Calculated properties

monoclinic (P21/c) HfO2 with Ba on 3.12% of the cation sites and Ta on 6.25% of the cation sites, stress-free, one quasi-random Hf29Ta2BaO64 cell by PBEsol (remark: not checked against measurements) → ε∞ (mean) 5.04
yttrium-doped tetragonal Hf0.75Zr0.25O2 (space group P42/nmc) with Y on 12.5% of its cation sites and compensating vacancies on 3.12% of its O sites, stress-free, one quasi-random Hf21Zr7Y4O62 cell by HSE06 (remark: not checked against measurements) → ε∞ (mean) 4.42
La,Y-codoped t-HfO2 (P42/nmc) with 3.12% La and 3.12% Y on the cation sublattice and 1.56% of O sites vacant for charge compensation, stress-free, one quasi-random Hf30LaYO63 cell by r²SCAN (remark: not checked against measurements; the tetragonal cell is distorted, and is tetragonal only on average) → ε∞ (mean) 4.68
P21/c HfO2 co-doped with 12.5% Gd on the cation sublattice and 6.25% F on the anion sublattice, stress-free, one quasi-random Hf28Gd4O60F4 cell by HSE06 (remark: not checked against measurements) → ε∞ (mean) 4.11
polar orthorhombic (Pca21) HfO2 with Ca on 3.12% of the cation sites and Ta on 6.25% of the cation sites, stress-free, one quasi-random Hf29Ta2CaO64 cell by LDA (remark: not checked against measurements) → ε∞ (mean) 5.20
tetragonal (P42/nmc) Hf0.25Zr0.75O2 doped with 6.25 at.% Ti (cation basis), stress-free, one quasi-random Zr23Hf7Ti2O64 cell by r2SCAN+rVV10 (remark: not checked against measurements; the cell is held, and may deform if free) → ε∞ (mean) 5.09
neodymium-doped tetragonal ZrO2 (space group P42/nmc) with Nd on 6.25% of its cation sites and compensating vacancies on 1.56% of its O sites, clamped to the polar phase's (111) plane at -2% biaxial strain, in its own lowest orientation, one quasi-random Zr30Nd2O63 cell by r²SCAN (remark: not checked against measurements; the tetragonal cell is distorted, and is tetragonal only on average) → ε∞ (mean) 5.01
monoclinic (P21/c) Hf0.5Zr0.5O2 with Zn on 3.12% of the cation sites and W on 3.12% of the cation sites, stress-free, one quasi-random Hf15Zr15ZnWO64 cell by PBEsol (remark: not checked against measurements) → ε∞ (mean) 5.22
tetragonal (P42/nmc) HfO2 with Sr on 6.25% of the cation sites and Nb on 12.5% of the cation sites, stress-free, one quasi-random Hf26Nb4Sr2O64 cell by r²SCAN (remark: not checked against measurements; the tetragonal cell is distorted, and is tetragonal only on average) → ε∞ (mean) 4.75
tetragonal (P42/nmc) Hf0.5Zr0.5O2 doped with Mg on 3.12% of the cation sites, with compensating vacancies on 1.56% and uncompensated vacancies on 1.56% of the O sites, stress-free, one quasi-random Zr16Hf15MgO62 cell by LDA (remark: not checked against measurements; the cell is held, and may deform if free) → ε∞ (mean) 5.59
P21/c HfO2 co-doped with 3.12% Al on the cation sublattice and 1.56% H on the anion sublattice, stress-free, one quasi-random Hf31AlO63H cell by r²SCAN (remark: not checked against measurements) → ε∞ (mean) 4.51
monoclinic P21/c Hf0.5Zr0.5O2 with 18.8% cation-site Ho doping and 4.69% of O sites vacant for charge compensation, stress-free, one quasi-random Hf13Zr13Ho6O61 cell by r²SCAN (remark: not checked against measurements) → ε∞ (mean) 4.50